Calculations on the (110) facet of Ca-La-Pd-Au compound CaLaPdAu (space group F-43m, No. 216) (film thickness 7.6 Å) with r2SCAN yield a workfunction of 2.88 eV.
With rVV10, we obtain for antimony substituting for selenium (site 4 of 5) in Pt5SSe5Te4 (space group P3m1, No. 156) (substitution level 1/15) a DOS near EF (about ±0.4 eV) of 0.386 states/eV per atom.
With r2SCAN, we obtain for the (100) facet of silver copper indium selenide Ag2CuInSe4 (space group I-42m, No. 121) (film thickness 10.7 Å) a workfunction of 5.65 eV.
Calculations on the (11-20) facet of lithium chromium selenide LiCrSe2 (space group P-3m1, No. 164) (film thickness 10.9 Å) with HSE06 yield a maximum local spin moment of 3.174 μB.
With HSE06, we obtain for the (0001) facet of Au-Al compound Au3Al2 (space group R-3m, No. 166) (film thickness 10.3 Å) a calculated Eg of 0.00 eV.
With HSE06, we obtain for a slab cut parallel to the (10-10) plane of zirconium aluminum arsenide Zr6AlAs2 (approximately 13 Å thick, indexed in the ordered unit cell, with Ti on the outermost Zr sites) a calculated Eg of 0.00 eV.
With MS-PBEl, we obtain for the hafnium iron phosphide HfFeP (space group Pnma, No. 62) a DOS near EF (about ±0.4 eV) of 0.625 states/eV per atom.
With HSE06, we obtain for zinc substituting for gallium (site 3 of 3) in La-Ga compound LaGa3 (space group C2/m, No. 12) (substitution level 1/24) a DOS near EF (about ±0.4 eV) of 0.195 states/eV per atom.